DFT results

Li13Sn5 in P-3m1, r2SCAN structure / r2SCAN + Boltzmann transport with a constant mean free path (remark: not checked against measurements) / transverse orbital magnetoresistance Δρ/ρ (averaged over three axes, with field times mean free path at 100 T nm) 1.7 % / transverse orbital magnetoresistance Δρ/ρ (averaged over three axes, with field times mean free path at 1000 T nm) 59 % / longitudinal orbital magnetoresistance Δρ/ρ (averaged over three axes, with field times mean free path at 100 T nm) 1.2 % / longitudinal orbital magnetoresistance Δρ/ρ (averaged over three axes, with field times mean free path at 1000 T nm) 25 %
InAs, substitutional Y impurity at the In site (Y_{In}), charge q = 0, n_def = 1×10²⁰ cm⁻³ / HSE06 (partly with r2SCAN force constants) + T-matrix and Boltzmann transport (remark: the same calculation in r2SCAN missed its lab check) / lattice thermal conductivity at 300 K (free paths limited by boundaries to 20 nm) 2.92 W/(m K) / lattice thermal conductivity at 300 K (free paths limited by boundaries to 100 nm) 5.71 W/(m K) / lattice thermal conductivity at 300 K (free paths limited by boundaries to 1000 nm) 10.0 W/(m K)
a-SiO2 slab with 4.1 surface OH per nm², reaction [CHO2]* + Ru(EtCp)2 → EtCp* + [CHO2]Ru(EtCp) (Ru(EtCp)2 = bis(ethylcyclopentadienyl)ruthenium) at a full inhibitor layer of HCOOH (bound by HCOOH + OH* → CHO2* + H2O; 4.1 per nm²), 1.45 nm² surface unit cell, gas-phase pressure of 10 Pa / transition-state theory on rev-vdW-DF2//r2SCAN+rVV10 (remark: not checked against measurements; from a constrained structure, not a true saddle; one patch of a glass that a learned potential made; the slab has a lower form; with estimated vibrations) / Arrhenius activation energy of the reaction from the adsorbed state (250 °C) 3.31 eV / log10 of the rate constant of the reaction from the adsorbed state in s⁻¹ (250 °C) -20.8 / log10 of the reverse rate constant in s⁻¹ (250 °C) 1.7 / log10 of the reaction probability per collision (250 °C) -33.2
TaRhTe4 in Pmn21, r2SCAN structure, axes a < b < c / r2SCAN + Boltzmann transport with a constant relaxation time (remark: this method missed its lab check on Hall coefficients for a constant mean free path; without dispersion, so weakly bound layers or chains may lie too far apart; its Fermi surface is small, so slight doping could change this greatly; so anisotropic that a polycrystal's value can lie far from the mean) / ordinary weak-field Hall coefficient at 295 K (negative if electron-like) (field along a) 333 ×10⁻¹⁰ m³/C / ordinary weak-field Hall coefficient at 295 K (negative if electron-like) (field along b) 141 ×10⁻¹⁰ m³/C / ordinary weak-field Hall coefficient at 295 K (negative if electron-like) (field along c) -47.3 ×10⁻¹⁰ m³/C / ordinary weak-field Hall coefficient at 295 K (negative if electron-like) (averaged over directions) 142 ×10⁻¹⁰ m³/C